1. orthorhombic GaNbO4 (P21212): DFT (r2SCAN) electron effective mass m* 1.09 m_0
2. Li4SrN2 (I41/amd): DFT (r2SCAN) electron effective mass m* 0.30 m_0
3. rhombohedral Cs4STe (R-3m): DFT-PBEsol electron effective mass m* 0.32 m_0
4. RbKLiTiOF5 (Imm2): DFT (r2SCAN) (remark: doubtful) electron effective mass m* 9.02 m_0
5. rhombohedral Au3TaS3Te (R3m): DFT-PBEsol electron effective mass m* 0.23 m_0
6. orthorhombic InGa3Al2Sb6 (Pmm2): DFT (r2SCAN) (remark: doubtful) electron effective mass m* 0.13 m_0
7. cubic LiTiRhPb (F-43m): TASK (remark: doubtful) electron effective mass m* 4.04 m_0
8. CsRbLi4Cl6 (C2/m): DFT (r2SCAN) electron effective mass m* 0.44 m_0
9. cubic In2MnCdF6 (Fm-3m): DFT-PBEsol (remark: not the ground state) electron effective mass m* 0.45 m_0
10. monoclinic Mg2Hg2S2SeTe (Cm): HISS electron effective mass m* 0.17 m_0
11. monoclinic InGaAlVAs4 (Pm): DFT (r2SCAN) electron effective mass m* 1.26 m_0
12. tetragonal SrYNO (P4/mmm): DFT (r2SCAN) electron effective mass m* 0.28 m_0
13. LiAlS2 (P-4m2): GAM electron effective mass m* 0.33 m_0
14. monoclinic Mg4ZnCdAs4 (Cm): DFT (r2SCAN) electron effective mass m* 0.26 m_0
15. trigonal AgGaPH (P3m1): DFT (r2SCAN) electron effective mass m* 0.31 m_0
16. Na2HfI6 (R-3): vdW-DF (remark: doubtful) electron effective mass m* 1.82 m_0
17. rhombohedral Ga7P3As4 (R3m): DFT-PBEsol electron effective mass m* 0.07 m_0
18. rhombohedral Sc3InGaN5 (R3m): DFT (r2SCAN) electron effective mass m* 0.56 m_0
19. monoclinic ZnC4H4S4 (C2): DFT (r2SCAN) (remark: doubtful) electron effective mass m* 2.06 m_0
20. Fr2LuAgI2Br4 (I4/mmm): r²SCAN+SOC electron effective mass m* 0.27 m_0
21. hexagonal Zn3S2Te (P63mc): DFT (r2SCAN) electron effective mass m* 0.17 m_0
22. cubic Sr2ScAuO6 (Fm-3m): vdW-DF3-opt1 (remark: doubtful) electron effective mass m* 0.51 m_0
23. monoclinic YBiO4 (P2/c): mTASK electron effective mass m* 0.49 m_0
24. monoclinic RbKTl2Cl4 (P2/m): mBEEF electron effective mass m* 0.57 m_0
25. K4PdPtS4 (Cm): r²SCAN+D3(BJ)-ATM electron effective mass m* 0.96 m_0
26. trigonal InAl5AsSb5 (P3m1): DFT-PBEsol electron effective mass m* 0.07 m_0
27. monoclinic Sn5GeAs6 (Cm): r²SCAN+D3(BJ) electron effective mass m* 0.11 m_0
28. tetragonal Ag6TaNbS8 (P-4m2): BLYP electron effective mass m* 1.46 m_0
29. rhombohedral Pb3HgSe2Te2 (R-3m): rev-vdW-DF2 (remark: doubtful: the gap is so narrow that the bands may be inverted) electron effective mass m* 0.16 m_0
30. cubic LiScRhSb (F-43m): DFT-PBEsol electron effective mass m* 0.51 m_0
31. La2C2P4ClF (Pm): r²SCAN+SOC (remark: doubtful: the gap is so narrow that the bands may be inverted) electron effective mass m* 0.62 m_0
32. Sr2SnO2SeS (Cm): r²SCAN+D3(BJ)-ATM electron effective mass m* 0.33 m_0